First-principles data

Calculations on the (010) surface plane of Hf2ZnN (space group Cmcm) with r2SCAN yield a specific surface energy of 1.66 J/m^2.
With r²SCAN+U+rVV10, we obtain for CaNi4O8 (space group P63/mmc) a density of 4.37 g/cc and a formation energy ΔEcp relative to the most competing phases of 46 meV atom⁻¹.
With r²SCAN+rVV10, we obtain for RbIn2Te4 (space group C2/m) a formation energy from the elements of -0.62 eV/atom.
Calculations on the (001) surface plane of Fe5Co2Al (space group Pmma) (slab: large) with learned potential, on a structure that it relaxed and DFT didn't yield a MLIP adsorption energy of H (MLIP-relaxed structure, no DFT relaxation) of -0.08 eV, a MLIP adsorption energy of N (MLIP-relaxed structure, no DFT relaxation) of -0.99 eV and an E_ads(H) − E_ads(N) from an MLIP (MLIP-relaxed structure, no DFT relaxation) of 0.91 eV.